Computed values

## Ag₂ZnSiS₂Te₂ (space group C2)
MACE-MPA-0 (machine-learned potential) results
average volume per atom: 25.9 Å³/atom

## WMoRu2 (space group Pmmm)
optB88-vdW results
remark: without LO-TO splitting
top zone-centre optical mode: 215 cm-1

## La₆Sn₂ON (space group Fm3̄m)
SevenNet-l3i5 (machine-learned potential) results
Voigt–Reuss–Hill shear modulus: 17.29 GPa
Young's modulus E in the Hill approximation: 47.55 GPa
highest Γ-point phonon frequency of the simulation cell: 300.1 cm-1
formation energy referenced to the Pm3̄m phases of La₃SnO and La₃SnN: -17.41 meV atom⁻¹
ν_H: 0.375
aggregate compressional wave velocity V_P: 3.549 km/s

## Sc5AlN6 (space group Pmmm)
DFT-PBEsol results
average volume per atom: 10.7 Å³/atom

## GaAlTeSSe (space group P1)
hybrid DFT (HSE06) results
hole eff. mass (directional harmonic avg.): 0.794 m_0
formation energy referenced to the Cm phases of GaAlS₂Se and GaAlTe₂Se: 11.84 meV atom⁻¹

## InAl₆P₆As (space group R3m), cell parameters taken from GaAl₆P₆As
DFT-PBEsol results
lowest zone-centre optic mode frequency (negative when imaginary): 39.62 cm-1

## TaSnSe₂ (space group P6̄m2), -0.75% uniaxial deformation along [11̄00]
DFT (LDA) results
DOS within ~0.2 eV of E_F: 0.421 states/eV per atom
⟨v_F⟩: 5.069 10⁵ m/s

## La₂Fe₃MoC₄ (space group C222)
MACE-MPA-0 (machine-learned potential) results
heat of formation: -0.13 eV atom⁻¹

## Al₃SbAs₂ (space group I4̄m2)
DFT (r2SCAN) results
computed band-gap energy: 1.49 eV

## orthorhombic germanium telluride, biaxial ε_∥ = +1%, (001) plane
r2SCAN+rVV10 results
a-axis length: 12.16 Å
unit-cell parameter b: 4.223 Å
c: 4.279 Å
density ρ: 6.053 g/cm^3
mean nearest-neighbour distance: 2.821 Å
d_min(Te–first shell): 2.821 Å
observed: unstrained GeTe (R3m): density = 6.2 g/cm³ (approximate)

## HfTiSi (space group P-62m)
DFT-PBEsol results
remark: without LO-TO splitting
top zone-centre optical mode: 444 cm-1

## AgMgRhH6 (space group F-43m)
TPSSh results
computed band-gap energy: 2.89 eV

## LaSrPdAg (space group Amm2)
DFT-PBEsol results
ν_H: 0.302
aggregate compressional wave velocity V_P: 3.089 km/s
aggregate shear-wave velocity V_S: 1.645 km/s
Θ_D (elastic): 182.5 K

## MgBe2As2 (space group P-3m1)
hybrid DFT (HSE06) results
computed min. direct gap: 3.159 eV

## ZrHfNbN₃ (space group P3m1), biaxial ε_∥ = -1.5%, (0001) plane
DFT (r2SCAN) results
remark: without LO-TO splitting
top zone-centre optical mode: 547 cm-1

## FePtNi10 (space group C2/m), -0.8% uniaxial strain along [010]
SevenNet-0 (machine-learned potential) results
lowest zone-centre optic mode frequency (negative when imaginary): 90.88 cm-1

## LaPdGe₂Si (space group I4mm), biaxial ε_∥ = +2%, (100) plane
MACE-MPA-0 (machine-learned potential) results
lowest zone-centre optic mode frequency (negative when imaginary): 82.74 cm-1

## ordered Sc₀.₆₂₅Al₀.₃₇₅N (space group R3̄m)
r2SCAN0 results
computed band-gap energy: 2.51 eV

## CrPbS2 (space group R-3m)
DFT (r2SCAN) results
average volume per atom: 22.0 Å³/atom

## Nb₂CSi (space group Pmm2)
DFT-PBEsol results
lowest zone-centre optic mode frequency (negative when imaginary): 121.7 cm-1

## Cs₂Ba₂BiSb (space group P4̄m2)
GAM results
average volume per atom: 58.6 Å³/atom

## Mg₂BeSe₃ (space group Cc)
hybrid DFT (HSE06) results
computed min. direct gap: 3.800 eV

## Zr2Rh2AsP (space group P-4m2)
DFT-PBEsol results
heat of formation: -1.06 eV atom⁻¹

## Cu3PS4 (space group Pmn21), -1% biaxial strain in the (010) plane
B3PW91 results
computed band-gap energy: 2.66 eV